DFT results

[OFR2] Ta4NiAl (P4/mcc), neutral He interstitial, 24-atom cell: DOS near EF (about ±0.4 eV) = 0.709 states/eV per atom
[r²SCAN+D3(BJ)+SOC] ordered PtS0.75Se0.75Te0.5 (P1, No. 1), arsenic replacing tellurium (site 1 of 2), substitution level 1/4: DOS near EF (about ±0.4 eV) = 0.256 states/eV per atom
[r2SCAN] ScGe2 (Cmcm, No. 63), gallium replacing germanium (next to 2 Ge and 6 Sc), substitution level 1/36: DOS near EF (about ±0.4 eV) = 0.399 states/eV per atom
[r²SCAN+rVV10] Nb2MoCrN4 (C2/m, No. 12): DOS near EF (about ±0.4 eV) = 0.190 states/eV per atom, maximum local spin moment = 2.386 μ_B
[WC] BaSrAl4Ge4 (Cmmm): DOS near EF (about ±0.4 eV) = 0.237 states/eV per atom
[r²SCAN+rVV10] MgYAu4Al2 (R-3m, No. 166), neutral gold vacancy defect (14-fold site), 32 atoms per supercell: DOS near EF (about ±0.4 eV) = 0.365 states/eV per atom
[PBEsol] Cr3Ir (Pm-3n, No. 223), cobalt replacing iridium, doped with 25% cobalt: DOS near EF (about ±0.4 eV) = 1.315 states/eV per atom
[r²SCAN-L] V3CrMoAl (I4/mmm, No. 139): DOS near EF (about ±0.4 eV) = 0.861 states/eV per atom
[HSE06] TiMo5Pt2 (P-4m2, No. 115): DOS near EF (about ±0.4 eV) = 0.755 states/eV per atom
[PBEsol] Nb3WVC5 (R3m), neutral Nb-on-V antisite, 40-atom cell: DOS near EF (about ±0.4 eV) = 0.417 states/eV per atom
[HLE17] Ag4SnBi (F-43m), Sb substituting for Bi, 1 in 4: DOS near EF (about ±0.4 eV) = 0.351 states/eV per atom
[HSEsol] Sc4RhPd2Au (R-3m), neutral Rh vacancy, 32-atom cell: DOS near EF (about ±0.4 eV) = 0.489 states/eV per atom